| compound | symmetry | theory | formation energy per atom [eV per atom] |
|---|---|---|---|
| monoclinic Co3Ge2O5Cl4 | Cm | r2SCAN+U+rVV10 | -1.41 |
| KSnCl3 | P212121 | r2SCAN+rVV10 | -1.66 |
| orthorhombic TiNbB2 | Cmcm | r2SCAN meta-GGA | -0.86 |
| AlAmN2 | Fdd2 | r2SCAN meta-GGA | -1.20 |
| CaYGaGeO6 | Pc | r2SCAN+rVV10 | -2.82 |
| Mo4Si7 | P-4c2 | r2SCAN meta-GGA | -0.30 |
| tetragonal Y2RuPd | P4/mmm | r2SCAN meta-GGA | -0.67 |
| orthorhombic Sr2PN3 | Cmce | r2SCAN+rVV10 | -1.28 |